Simulation summary

formula; system; method; E_strain [meV atom⁻¹]; shear component of the stress tensor [GPa]
orthorhombic perovskite LaGaO3; +1.2% [100]/[010] shear strain; PET-MAD-S 1.6 (machine-learned potential); 0.487; 1.074